First-principles data

Calculations on Mn$_{2}$Zn$_{2}$SeTe$_{3}$ (P3m1) (at the lattice parameters of Cd$_{2}$Mn$_{2}$SeTe$_{3}$) with WC yield a density of states within about 0.2 eV of the Fermi level of 0.226 states/eV per atom, a spin polarisation near the Fermi level of 8.73 % and a largest spin moment on one atom of 4.575 μB.

With PBE, we obtain for NiCoSi$_{4}$ (R$\bar{3}$m) a density of states within about 0.2 eV of the Fermi level of 0.193 states/eV per atom.

Calculations on Pd$_{4}$ZrSrSi$_{4}$ (P4mm) with PBE yield a density of states within about 0.2 eV of the Fermi level of 0.531 states/eV per atom.

Calculations on Ir$_{2}$RuW (Pmm2) (+1% strain applied along the [001] axis) with PBEsol yield a density of states within about 0.2 eV of the Fermi level of 0.576 states/eV per atom, a mean Fermi velocity of 5.065 10⁵ m/s, an energy relative to the unstrained cell of 2.160 meV/atom and a uniaxial stress, positive in tension of 5.362 GPa.